Simulation summary

r2SCAN+rVV10 gives Fe1 Ta1 V1 (No. 125) an energy of formation of 0.1 eV/atom.
LDA gives Ca2 Mn1 O6 Ta1 (No. 11) (remark: doubtful: it includes the strain energy of another functional's geometry) an energy of formation of -3.2 eV/atom.
HSE06 predicts that Hg1 La4 Mg2 Sn1 (No. 47) has an energy of formation of -0.5 eV/atom.
r²SCAN gives Mn2 Se3 (No. 148) (remark: doubtful: it includes the strain energy of another functional's geometry) an energy of formation of -0.6 eV/atom.
r²SCAN predicts that Ba1 O1 Sb2 Sr3 (No. 107) has an energy of formation of -1.8 eV/atom.
rev-vdW-DF2 predicts that Al4Si4Te3Se (Pm) has an energy of formation of -0.3 eV/atom.
r2SCAN+D3(BJ) predicts that a free-standing 2D crystal of Bi3 S2 Sb1 Te4 (No. 6) (layer number N = 1) has an energy of formation of -0.2 eV/atom.
PBEsol predicts that ordered Cd0.4Zn0.6S0.4Se0.6 (No. 160) has an energy of formation of -0.6 eV/atom.